Simulation summary

Formula  Space group  Functional  Calculated Eg (direct) [eV]  Calculated band-gap energy (incl. SOC) [eV]  Calculated minimum direct band gap with spin-orbit coupling [eV]
Ba4Se3S  No. 166  HSE06  3.06  2.70  2.91
CdBeSe2 (cadmium beryllium selenide)  No. 122  HSE06  2.77  2.65  2.65